Task: estimate the r²SCAN result for the (20-21) surface of Mn3Pd [P63/mmc].
Answer: surface formation energy 1.54 J m⁻²

Task: estimate the r2SCAN+rVV10 result for the (110) surface of KTlBr4 [Pnna].
Answer: surface formation energy 0.20 J m⁻²

Q: What does r²SCAN give for Ni9Ge(103) surface [P4/mmm, #123]?
A: The surface formation energy is 2.45 J m⁻².

Q: What does r²SCAN give for Ir8Ni8Sc6Si7(100) surface [Fm-3m, #225] (spin-unpolarized)?
A: The surface formation energy is 2.29 J m⁻².

Task: estimate the r²SCAN result for the (111) surface of Ti12Cr12C5 [F-43m].
Answer: surface formation energy 1.94 J m⁻²

Q: What does r²SCAN give for β-NbO5P(101) surface [Pnma, #62]?
A: The surface formation energy is 1.05 J m⁻².

Task: estimate the r²SCAN result for ZnFe4TiSi2(101) surface [P4/mmm, #123].
Answer: surface formation energy 2.17 J m⁻²

Task: estimate the r²SCAN result for Cu4MgY(10-10) surface [P6_3mc, #186].
Answer: surface formation energy 1.37 J m⁻²

Task: estimate the r²SCAN result for the (001) surface of Mn2GaSb [P4/nmm].
Answer: surface formation energy 0.07 J m⁻²

Q: What does r²SCAN give for AlCo2Si2(01-12) surface [P3m1, #156] (spin-unpolarized)?
A: The surface formation energy is 2.06 J m⁻².

Q: What does r2SCAN+rVV10 give for TlLiBr4(102) surface [P2_1/c, #14]?
A: The surface formation energy is 0.22 J m⁻².

Q: What does r²SCAN give for TiZr2O6(10-2) surface [P-1, #2]?
A: The surface formation energy is 0.80 J m⁻².

Task: estimate the r²SCAN result for WZ AlAs(11-20) surface.
Answer: surface formation energy 0.77 J m⁻²

Task: estimate the r²SCAN result for Co3Si(311) surface [Fm-3m, #225].
Answer: surface formation energy 2.44 J m⁻²

Q: What does r²SCAN give for TiPdO4(010) surface [Pmn2_1, #31]?
A: The surface formation energy is 1.02 J m⁻².

Q: What does r²SCAN give for the (010) surface of CdFeO3 [Pnma]?
A: The surface formation energy is 1.07 J m⁻².

Q: What does r2SCAN+U give for VBe4O5(01-11) surface [P3m1, #156] (remark: may be polar)?
A: The surface formation energy is 1.69 J m⁻².

Task: estimate the r²SCAN result for Co2TaHf(331) surface [Fm-3m, #225].
Answer: surface formation energy 2.61 J m⁻²

Q: What does r2SCAN+rVV10 give for Ru2OBr2Cl4(10-1) surface [Cm, #8]?
A: The surface formation energy is 0.16 J m⁻².

Task: estimate the r²SCAN result for the (001) surface of MnTh2N4 [I4/mmm].
Answer: surface formation energy 1.42 J m⁻²

Task: estimate the r2SCAN+rVV10 result for Fe2CuGeC2O4F12(11-1) surface [C2/c, #15] (remark: may be polar).
Answer: surface formation energy 0.62 J m⁻²

Task: estimate the GGA-PBEsol result for Pd8NiSr3(10-11) surface [P-6m2, #187].
Answer: surface formation energy 1.34 J m⁻²

Task: estimate the r²SCAN result for AlBaNaTeO6(110) surface [F-43m, #216].
Answer: surface formation energy 1.04 J m⁻²

Q: What does r²SCAN give for the (102) surface of ScFeSi [Pnma]?
A: The surface formation energy is 1.90 J m⁻².